Benchmark for H4AlNF4 (I4/mcm)

Lattice constant c. Calculations give 12.77 Å with PBE+D3(BJ). In the lab it is 12.715 Å.

Lattice constant a. Calculations give 5.11 Å with PBE+D3(BJ). Measurements give 5.078 Å.